{"compound": "Mg2Mn3VS8", "space_group": "C2/m", "method": "r2SCAN meta-GGA", "average partial charge on magnesium by Bader partitioning [e]": 1.68, "average partial charge on manganese by Bader partitioning [e]": 1.36, "average partial charge on vanadium by Bader partitioning [e]": 1.60, "average partial charge on sulfur by Bader partitioning [e]": -1.13}
{"compound": "Bi2SnO5", "space_group": "Pnma", "method": "r2SCAN meta-GGA", "electron effective mass m* [m_e]": 0.78}
{"compound": "HfNbN2", "space_group": "Pbcm", "method": "r2SCAN meta-GGA", "real part of the dielectric function at 633 nm": 10, "optical dielectric constant (imaginary part, 633 nm)": 11}
{"compound": "CaFeIrSi2", "space_group": "I-4m2", "method": "r2SCAN meta-GGA", "calcium 3d density of states at the Fermi energy per eV per calcium atom": 0.21, "iron 3d density of states at the Fermi energy per eV per iron atom": 0.90, "iridium 5d density of states at the Fermi energy per eV per iridium atom": 0.29, "silicon 3p density of states at the Fermi energy per eV per silicon atom": 0.15}
{"compound": "La2IrPdAg", "space_group": "P4/nmm", "method": "r2SCAN meta-GGA", "real part of the dielectric function at 633 nm": 1.8, "optical dielectric constant (imaginary part, 633 nm)": 20}
{"compound": "HfZr3Au2", "space_group": "P4mm", "method": "r2SCAN meta-GGA", "average partial charge on gold by Bader partitioning [e]": -1.53}
{"compound": "VMnGa2", "space_group": "P4/mmm", "method": "r2SCAN meta-GGA", "average partial charge on vanadium by Bader partitioning [e]": 0.77, "average partial charge on manganese by Bader partitioning [e]": 0.22, "average partial charge on gallium by Bader partitioning [e]": -0.49}
{"compound": "Ba2Ag3In4Sn", "space_group": "P-4m2", "method": "r2SCAN meta-GGA", "energy width ΔE of the hyperbolic window [eV]": 0.00, "absorptive part ε_2 of the interband dielectric function averaged from 800 to 2500 nm": 34}
{"compound": "I", "space_group": "Immm", "method": "r2SCAN+rVV10", "reflectance (λ = 450 nm) [%]": 36, "reflectance (λ = 550 nm) [%]": 61, "reflectance (λ = 633 nm) [%]": 64, "reflectance (λ = 650 nm) [%]": 64}
{"compound": "La2Ir3AuSi4", "space_group": "P-4m2", "method": "r2SCAN meta-GGA", "absorption cross section per unit volume of a small sphere in water from 400 to 700 nm [μm²/μm³]": 21, "absorption cross section per unit volume of a small sphere in water from 700 to 1350 nm [μm²/μm³]": 5.8}
{"compound": "LiPt3B", "space_group": "P-62m", "method": "r2SCAN meta-GGA", "unscreened free-carrier plasma energy ħω_p [eV]": 5.22, "minimum unscreened plasma energy over polarizations [eV]": 3.70, "lowest plasmon energy [eV]": 15.81, "LSPR quality factor −ε′/ε″ (λ = 633 nm)": 0.19, "percentage of solar radiation absorbed by an opaque slab [%]": 38, "visible light transmittance of a 10 nm film [%]": 25}
{"compound": "YRu2IrC", "space_group": "P4/mmm", "method": "r2SCAN meta-GGA", "incompressibility [GPa]": 241}
{"compound": "Sr4FeSnO8", "space_group": "P4/mmm", "method": "r2SCAN+U", "strontium 4d density of states at the Fermi energy per eV per strontium atom": 0.003, "iron 3d density of states at the Fermi energy per eV per iron atom": 0.12, "tin 5s density of states at the Fermi energy per eV per tin atom": 0.00, "tin 5p density of states at the Fermi energy per eV per tin atom": 0.00, "oxygen 2p density of states at the Fermi energy per eV per oxygen atom": 0.052}
{"compound": "Sn3IrS8", "space_group": "C2/m", "method": "r2SCAN+rVV10", "absorptive part of the interband relative permittivity at 3 eV": 9.5, "absorptive part of the interband relative permittivity at 5 eV": 8.6}
{"compound": "CrBr2Cl", "space_group": "C2/m", "method": "r2SCAN+U+rVV10", "11 component of the elastic stiffness tensor in Voigt notation [GPa]": 61.5, "12 component of the elastic stiffness tensor in Voigt notation [GPa]": 15.5, "13 component of the elastic stiffness tensor in Voigt notation [GPa]": 5.6, "22 component of the elastic stiffness tensor in Voigt notation [GPa]": 74.1, "23 component of the elastic stiffness tensor in Voigt notation [GPa]": 5.0, "33 component of the elastic stiffness tensor in Voigt notation [GPa]": 26.0}
{"compound": "SrPt2Sn2", "space_group": "P4/nmm", "method": "r2SCAN meta-GGA", "distance between the nearest platinum and tin atoms [Å]": 2.66, "distance between the nearest strontium and platinum atoms [Å]": 3.49}